Calculated properties

Ba2O8Si2V (P4bm, #100), double counting: following, kelvin: 600 by r²SCAN+DMFT at 600 K, paramagnetic → max. long-lived local moment mz (DMFT, PM phase) 1.02 Bohr magnetons, maximum instantaneous local moment along a single axis (DMFT) 1.57 Bohr magnetons
quadruple perovskite CaCu3O12Ti4, u: 9.0, double counting: fixed, kelvin: 600 by r²SCAN+DMFT at 600 K with U = 9 eV and a fixed double counting, paramagnetic → max. long-lived local moment mz (DMFT, PM phase) 0.76 Bohr magnetons, maximum instantaneous local moment along a single axis (DMFT) 0.89 Bohr magnetons
OV (Pmmn, #59), double counting: following, kelvin: 600 by r²SCAN+DMFT at 600 K, paramagnetic → max. long-lived local moment mz (DMFT, PM phase) 2.85 Bohr magnetons, maximum instantaneous local moment along a single axis (DMFT) 2.93 Bohr magnetons
Li9O16Si2V5 (P-1, #2), double counting: following, bands: r2scan, kelvin: 1200 by r²SCAN+DMFT at 1200 K, paramagnetic → max. long-lived local moment mz (DMFT, PM phase) 1.91 Bohr magnetons, maximum instantaneous local moment along a single axis (DMFT) 2.13 Bohr magnetons
MgVO3 (Cmcm) by r²SCAN+DMFT at 600 K, paramagnetic → max. long-lived local moment mz (DMFT, PM phase) 1.01 Bohr magnetons
Li2Cu5Si4O14 (P-1), u: 7.8, double counting: following, bands: pbesol, kelvin: 600 by PBEsol+DMFT at 600 K with U = 7.8 eV, paramagnetic → max. long-lived local moment mz (DMFT, PM phase) 0.85 Bohr magnetons, maximum instantaneous local moment along a single axis (DMFT) 0.94 Bohr magnetons
Ba3O9Ru2 (R-3c, #167) by r²SCAN+DMFT at 600 K, paramagnetic → max. long-lived local moment mz (DMFT, PM phase) 0.98 Bohr magnetons, PM-state E_gap (DMFT) 0.0 eV
pyrochlore Lu2V2O7 (Fd-3m), double counting: following, kelvin: 600 by r²SCAN+DMFT at 600 K, paramagnetic → max. long-lived local moment mz (DMFT, PM phase) 0.98 Bohr magnetons
CrS2Tl (R3m, #160), double counting: fixed, bands: r2scan, kelvin: 600 by r²SCAN+DMFT at 600 K with a fixed double counting, paramagnetic → max. long-lived local moment mz (DMFT, PM phase) 3.08 Bohr magnetons
BaRu2O6 (P-31m), j: 0.9, double counting: following, kelvin: 600 by r²SCAN+DMFT at 600 K with J = 0.9 eV, paramagnetic → max. long-lived local moment mz (DMFT, PM phase) 2.39 Bohr magnetons, maximum instantaneous local moment along a single axis (DMFT) 2.71 Bohr magnetons
Ba2CuGe2O7 (P-42_1m, #113), double counting: following, bands: pbesol, kelvin: 600 by PBEsol+DMFT at 600 K with no U on the anions, paramagnetic → max. long-lived local moment mz (DMFT, PM phase) 0.90 Bohr magnetons, maximum instantaneous local moment along a single axis (DMFT) 0.96 Bohr magnetons
Cu2NiO5Si (C2/c, #15), double counting: following, bands: r2scan, kelvin: 600 by r²SCAN+DMFT at 600 K, paramagnetic → max. long-lived local moment mz (DMFT, PM phase) 1.85 Bohr magnetons, maximum instantaneous local moment along a single axis (DMFT) 1.89 Bohr magnetons